Computed values

[r2SCAN on r2SCAN+rVV10 geometries] bare Mo(110), C atom (bonded to H, 2 C and Ru, and to Mo of the surface) of intact adsorbed RuCp2, coverage 0.89 per nm² (remark: partly dissociated, with a bond stretched by over 18%): initial-state Bader charge of C (no core hole) = -0.32 e, Bader charge on C in the core-hole state, including the charge of the hole = -1.10 e, gain in QTAIM electron population of the adsorbate due to the core hole (exaggerates the charge transfer) = 0.89
[r2SCAN on r2SCAN+rVV10 geometries] clean (010) face of orthorhombic NiSi (Pnma, shortest axis b), C atom (bonded to 2 H and 2 C; one of 2 alike) of intact adsorbed BuSH, 0.89 nm⁻² coverage (remark: the thin slab distorts; the surface is metastable, as it has a lower form; at best metastable, as a reacted form is lower): initial-state Bader charge of C (no core hole) = 0.10 e, difference between the highest and lowest initial-state C 1s shifts of like atoms = 0.29 eV
[r2SCAN on r2SCAN+rVV10 geometries] bare monoclinic HfO2(001), C atom (in C4H10AlO; bonded to 3 H and Al) of reacted AlMe2(OiPr) (split into C4H10AlO (on Hf and O) and CH3 (on Hf)), coverage 0.95 per nm² (remark: the surface is metastable, as it has a lower form; other products may be lower): initial-state Bader charge of C (no core hole) = -0.67 e, Bader charge on C in the core-hole state, including the charge of the hole = -1.34 e, gain in QTAIM electron population of the adsorbate due to the core hole (exaggerates the charge transfer) = 0.13
[r2SCAN on r2SCAN+rVV10 geometries] clean Cu(111) surface, C atom (bonded to 3 H and O; one of 3 alike) of intact adsorbed SiMe(OMe)3, 1.14 nm⁻² coverage: initial-state Bader charge of C (no core hole) = 0.38 e, Bader charge on C in the core-hole state, including the charge of the hole = -0.64 e, gain in QTAIM electron population of the adsorbate due to the core hole (exaggerates the charge transfer) = 0.41, difference between the highest and lowest initial-state C 1s shifts of like atoms = 0.19 eV
[r2SCAN on r2SCAN+rVV10 geometries] clean Co(0001) surface, C atom (in C5MoO5; bonded to O and Mo, and to 2 Co of the surface) of the adsorbed product of the step Mo(CO)6 → Mo(CO)5* + CO*, 1.19 nm⁻² coverage (remark: the product may have lower forms): initial-state Bader charge of C (no core hole) = 0.52 e, Bader charge on C in the core-hole state, including the charge of the hole = -0.18 e, gain in QTAIM electron population of the adsorbate due to the core hole (exaggerates the charge transfer) = 1.07
[r2SCAN on r2SCAN+rVV10 geometries] clean β-Si3N4(0001) surface, C atom (bonded to H, 2 C and Mg) of adsorbed MgCp2 (with a ligand detached from its metal), 0.67 nm⁻² coverage (remark: the surface is metastable, as it has a lower form; partly dissociated, with a bond stretched by over 18%; at best metastable, as a reacted form is lower; less sure, as electrons probably drifted into a level that the hole pulls down): Bader charge on C in the core-hole state, including the charge of the hole = -1.30 e, gain in QTAIM electron population of the adsorbate due to the core hole (exaggerates the charge transfer) = 0.20
[r2SCAN on r2SCAN+rVV10 geometries] clean AlN(10-10), C atom (in C9H17HfN2; bonded to 3 H and N; 2.5 Å above the adsorbate-free surface's top heavy atom; one of 2 alike) of reacted HfCp(NMe2)3 (split into C9H17HfN2 (on Al and N) and C2H6N (on Al)), 0.59 nm⁻² coverage (remark: other products may be lower): initial-state Bader charge of C (no core hole) = 0.32 e, Bader charge on C in the core-hole state, including the charge of the hole = -0.81 e, gain in QTAIM electron population of the adsorbate due to the core hole (exaggerates the charge transfer) = 0.19, difference between the highest and lowest initial-state C 1s shifts of like atoms = 0.17 eV
[r2SCAN on r2SCAN+rVV10 geometries] (101) face of alpha-cristobalite SiO2 carrying 4.9 hydroxyls per square nanometre as single silanols, C atom (in C12H31GaN3; bonded to 3 H and C; C-C 1.53 Å; one of 5 alike) of reacted Ga(NEt2)3 (turned into C12H31GaN3 (with H from the slab, on O)), 0.61 nm⁻² coverage (remark: other products may be lower): initial-state Bader charge of C (no core hole) = 0.02 e, Bader charge on C in the core-hole state, including the charge of the hole = -1.12 e, gain in QTAIM electron population of the adsorbate due to the core hole (exaggerates the charge transfer) = 0.08, difference between the highest and lowest initial-state C 1s shifts of like atoms = 0.63 eV
[r2SCAN on r2SCAN+rVV10 geometries] clean GaN(10-10), C atom (bonded to H, 2 C and Co; one of 5 alike) of intact adsorbed CoCp(CO)2, 1.01 nm⁻² coverage: initial-state Bader charge of C (no core hole) = -0.11 e, Bader charge on C in the core-hole state, including the charge of the hole = -1.24 e, gain in QTAIM electron population of the adsorbate due to the core hole (exaggerates the charge transfer) = 0.31, difference between the highest and lowest initial-state C 1s shifts of like atoms = 0.22 eV
[r2SCAN on r2SCAN+rVV10 geometries] bare Si0.5Ge0.5(100) in the p(2×2) buckled-dimer reconstruction, C atom (in CO; bonded to O, and to Si of the surface) of reacted Mo(CO)6 (split into C5MoO5 (on Ge and Si) and CO (on Si)), 0.82 nm⁻² coverage (remark: one random arrangement of the alloy; other products may be lower): initial-state Bader charge of C (no core hole) = 0.64 e
[r2SCAN on r2SCAN+rVV10 geometries] hydroxylated hexagonal La2O3(0001) (10.0 OH/nm²), C atom (bonded to 3 H and C) of intact adsorbed acetic acid, 0.83 nm⁻² coverage (remark: one of several forms of this termination; the surface is metastable, as it has a lower form; at best metastable, as a reacted form is lower; a bond of the surface opens): initial-state Bader charge of C (no core hole) = -0.01 e
[r2SCAN on r2SCAN+rVV10 geometries] bare GaAs(110), C atom (bonded to 3 H and Al; C-Al 1.97 Å) of intact adsorbed AlMe2Cl, coverage 0.74 per nm²: initial-state Bader charge of C (no core hole) = -0.71 e, Bader charge on C in the core-hole state, including the charge of the hole = -1.40 e, gain in QTAIM electron population of the adsorbate due to the core hole (exaggerates the charge transfer) = 0.19
[r2SCAN on r2SCAN+rVV10 geometries] clean Cu2O(111), C atom (bonded to H and 2 C) of intact adsorbed acetylacetone (enol), 0.81 nm⁻² coverage (remark: another termination may be more stable; the surface is metastable, as it has a lower form; includes a rearrangement of the slab; less sure, as electrons probably drifted into a level that the hole pulls down): Bader charge on C in the core-hole state, including the charge of the hole = -1.24 e, gain in QTAIM electron population of the adsorbate due to the core hole (exaggerates the charge transfer) = 0.22
[r²SCAN] excess carbon atom in a-Ta75Si25, one periodic cell, energetically preferred site, d(Ta) = 2.15, 2.16, 2.16, 2.18, 2.23, 2.30 Å (remark: a learned potential made the glass): C net atomic charge (Bader partitioning) = -1.91 e, approximate partial volume of C = 4.5 Å³, largest single-atom displacement in the host matrix (species: Ta) = 0.22 angstrom
[r²SCAN] excess carbon atom in a-Ti42C17N41, in one cell, at the most stable site, with nearby atoms N 1.33, C 1.45, Ti 2.11, Ti 2.38, Ti 2.60, Ti 2.67 Å away (remark: a most stable site has a host atom moved to another place, and a lower one may have been missed; a learned potential made the glass): C net atomic charge (Bader partitioning) = 0.02 e, approximate partial volume of C = 2.1 Å³, largest single-atom displacement in the host matrix (species: N) = 1.66 angstrom
[r2SCAN on r2SCAN+rVV10 geometries] clean amorphous Al2O3, C atom (bonded to 3 H and C) of intact adsorbed EtOH, 0.90 nm⁻² coverage (remark: one small patch, and a learned potential made the glass; at best metastable, as a reacted form is lower): initial-state Bader charge of C (no core hole) = 0.01 e, Bader charge on C in the core-hole state, including the charge of the hole = -1.12 e, gain in QTAIM electron population of the adsorbate due to the core hole (exaggerates the charge transfer) = 0.07
[r2SCAN on r2SCAN+rVV10 geometries] clean Pd(111) surface, C atom (bonded to H, 2 C and Hf; one of 5 alike) of intact adsorbed HfCp(NMe2)3, 0.95 nm⁻² coverage (remark: the hole is probably overscreened in this small cell; a charge-transfer final state, so the main line may lie higher): Bader charge on C in the core-hole state, including the charge of the hole = -1.29 e, gain in QTAIM electron population of the adsorbate due to the core hole (exaggerates the charge transfer) = 0.79
[r2SCAN on r2SCAN+rVV10 geometries] bare m-ZrO2(-111) surface, C atom (bonded to 2 H and 2 C; one of 2 alike) of intact adsorbed BuSH, 0.75 nm⁻² coverage (remark: at best metastable, as a reacted form is lower): initial-state Bader charge of C (no core hole) = 0.09 e, Bader charge on C in the core-hole state, including the charge of the hole = -1.06 e, gain in QTAIM electron population of the adsorbate due to the core hole (exaggerates the charge transfer) = 0.09, difference between the highest and lowest initial-state C 1s shifts of like atoms = 0.25 eV
[r2SCAN on r2SCAN+rVV10 geometries] bare Ge(100), with buckled dimers (p(2×2)), C atom (in C5H5Mg; bonded to H, 2 C and Mg; one of 5 alike) of the adsorbed product of the step MgCp2 → Mg(C5H5)* + C5H5*, coverage 0.78 per nm² (remark: the product may have lower forms): initial-state Bader charge of C (no core hole) = -0.24 e, Bader charge on C in the core-hole state, including the charge of the hole = -1.30 e, gain in QTAIM electron population of the adsorbate due to the core hole (exaggerates the charge transfer) = 0.19, difference between the highest and lowest initial-state C 1s shifts of like atoms = 0.07 eV
[r2SCAN on r2SCAN+rVV10 geometries] (0001) face of ruthenium with 25% of its hcp hollows filled by oxygen in a 2×2 superstructure, C atom (bonded to 3 H and N; C-N 1.47 Å; one of 3 alike) of intact adsorbed Hf(NEtMe)4, 0.57 nm⁻² coverage: initial-state Bader charge of C (no core hole) = 0.28 e, Bader charge on C in the core-hole state, including the charge of the hole = -0.80 e, gain in QTAIM electron population of the adsorbate due to the core hole (exaggerates the charge transfer) = 0.45, difference between the highest and lowest initial-state C 1s shifts of like atoms = 0.17 eV
[r2SCAN on r2SCAN+rVV10 geometries] clean Al(111) surface, C atom (bonded to 2 F and C, and to Al of the surface; one of 2 alike) of intact adsorbed hexafluorobutadiene, 0.91 nm⁻² coverage (remark: at best metastable, as a reacted form is lower): initial-state Bader charge of C (no core hole) = 0.65 e, Bader charge on C in the core-hole state, including the charge of the hole = 0.04 e, gain in QTAIM electron population of the adsorbate due to the core hole (exaggerates the charge transfer) = 0.51
[r2SCAN on r2SCAN+rVV10 geometries] bare zinc-blende ZnS(110), C atom (bonded to 2 H, C and S) of intact adsorbed EtSH, 0.82 nm⁻² coverage: initial-state Bader charge of C (no core hole) = -0.12 e, Bader charge on C in the core-hole state, including the charge of the hole = -1.09 e, gain in QTAIM electron population of the adsorbate due to the core hole (exaggerates the charge transfer) = 0.17
[r²SCAN] 4H-silicon carbide, defect pair of a C-on-Si antisite and Si-site Sc, 4H structure, charge state -1, at the silicon site coordinated by 4 carbon atoms at 1.88 to 1.89 Å: Bader partial charge q on one carbon atom lying 3.1 Å from the defect center = -2.01 e, Bader partial charge q on one carbon atom lying 3.4 Å from the defect center = -2.71 e, Bader partial charge q on one silicon atom lying 3.5 Å from the defect center = 2.73 e, Bader partial charge q on one carbon atom lying 3.5 Å from the defect center = -2.65 e, Bader partial charge q on one silicon atom lying 3.9 Å from the defect center = 2.70 e, average net Bader charge of 2 silicon atoms at a distance of 4.0 Å from the defect centre = 2.71 e
[r2SCAN on r2SCAN+rVV10 geometries] bare Rh(111), C atom (in CH2O; bonded to 2 H and O, and to Rh of the surface) of the adsorbed product of the step OMe* → H2C=O* + H* (earlier: OMe is adsorbed alone), coverage 1.01 per nm² (remark: the product may have lower forms): initial-state Bader charge of C (no core hole) = 0.48 e, Bader charge on C in the core-hole state, including the charge of the hole = -0.50 e, gain in QTAIM electron population of the adsorbate due to the core hole (exaggerates the charge transfer) = 0.84
[r2SCAN on r2SCAN+rVV10 geometries] CoSi2(111) without adsorbates, its outer trilayer consisting of one Co plane between two Si planes, C atom (bonded to O and Co; one of 7 alike) of intact adsorbed Co2(CO)8, 0.91 nm⁻² coverage (remark: at best metastable, as a reacted form is lower): initial-state Bader charge of C (no core hole) = 1.02 e, Bader charge on C in the core-hole state, including the charge of the hole = 0.36 e, gain in QTAIM electron population of the adsorbate due to the core hole (exaggerates the charge transfer) = 0.90, difference between the highest and lowest initial-state C 1s shifts of like atoms = 0.30 eV
[r2SCAN on r2SCAN+rVV10 geometries] bare (111) surface of cubic bixbyite In2O3, C atom (bonded to 3 H and N; one of 4 alike) of intact adsorbed SiMe2(NMe2)2, 0.56 nm⁻² coverage: initial-state Bader charge of C (no core hole) = 0.23 e, Bader charge on C in the core-hole state, including the charge of the hole = -0.81 e, gain in QTAIM electron population of the adsorbate due to the core hole (exaggerates the charge transfer) = 0.14, difference between the highest and lowest initial-state C 1s shifts of like atoms = 0.39 eV
[r2SCAN on r2SCAN+rVV10 geometries] bare Ta(110), C atom (in CH2O; bonded to 2 H and O, and to 2 Ta of the surface) of the adsorbed product of the step OMe* → H2C=O* + H* (earlier: OMe is adsorbed alone), coverage 0.81 per nm² (remark: the product may have lower forms): initial-state Bader charge of C (no core hole) = -0.20 e, Bader charge on C in the core-hole state, including the charge of the hole = -0.83 e, gain in QTAIM electron population of the adsorbate due to the core hole (exaggerates the charge transfer) = 0.65
[r2SCAN on r2SCAN+rVV10 geometries] pristine (101) facet of anatase TiO2, C atom (bonded to 3 H and Al, and to Ti of the surface) of intact adsorbed AlMe3, 0.86 nm⁻² coverage: initial-state Bader charge of C (no core hole) = -0.73 e, Bader charge on C in the core-hole state, including the charge of the hole = -1.39 e, gain in QTAIM electron population of the adsorbate due to the core hole (exaggerates the charge transfer) = 0.24
[r2SCAN on r2SCAN+rVV10 geometries] bare, unpassivated (001) surface of the C54 polymorph of TiSi2, C atom (bonded to 4 C) of intact adsorbed dicobalt hexacarbonyl tert-butylacetylene, 0.64 nm⁻² coverage (remark: the thin slab distorts; the surface is metastable, as it has a lower form; partly dissociated, with a bond stretched by over 18%; a charge-transfer final state, so the main line may lie higher): Bader charge on C in the core-hole state, including the charge of the hole = -0.98 e, gain in QTAIM electron population of the adsorbate due to the core hole (exaggerates the charge transfer) = 0.80
[r2SCAN on r2SCAN+rVV10 geometries] amorphous InGaZnO4 with 6.9 OH per nm², C atom (in C4H12HfN2; bonded to 3 H and N; one of 4 alike) of the adsorbed product of the step O-H* + O-Hf(NMe2)3* → (O)2Hf(NMe2)2* + HNMe2 (earlier: Hf(NMe2)4 binds at O-H and loses NMe2 as HNMe2), coverage 0.86 per nm² (remark: one small patch, and a learned potential made the glass; the surface is metastable, as it has a lower form; the product may have lower forms): initial-state Bader charge of C (no core hole) = 0.31 e, Bader charge on C in the core-hole state, including the charge of the hole = -0.75 e, gain in QTAIM electron population of the adsorbate due to the core hole (exaggerates the charge transfer) = 0.16, difference between the highest and lowest initial-state C 1s shifts of like atoms = 0.27 eV
[r2SCAN on r2SCAN+rVV10 geometries] (010) β-Ga2O3 hydroxylated to 5.8 bridging and 5.8 terminal OH/nm², C atom (in C4H12N2Sn; bonded to 3 H and N; one of 4 alike) of the adsorbed product of the step O-H* + O-Sn(NMe2)3* → (O)2Sn(NMe2)2* + HNMe2 (earlier: Sn(NMe2)4 binds at O-H and loses NMe2 as HNMe2), 0.73 nm⁻² coverage (remark: the product may have lower forms): initial-state Bader charge of C (no core hole) = 0.38 e, Bader charge on C in the core-hole state, including the charge of the hole = -0.75 e, gain in QTAIM electron population of the adsorbate due to the core hole (exaggerates the charge transfer) = 0.12, difference between the highest and lowest initial-state C 1s shifts of like atoms = 0.53 eV
[r2SCAN on r2SCAN+rVV10 geometries] (0001) face of wurtzite-structure ZnO after hydroxylation, carrying 5.6 OH bridges per nm², C atom (in CH3O; bonded to 3 H and O) of the adsorbed product of the step OH* + MeOH → OMe* + H2O, 0.92 nm⁻² coverage (remark: the slab has an unscreened polarization field; the product may have lower forms): initial-state Bader charge of C (no core hole) = 0.60 e, Bader charge on C in the core-hole state, including the charge of the hole = -0.54 e, gain in QTAIM electron population of the adsorbate due to the core hole (exaggerates the charge transfer) = 0.19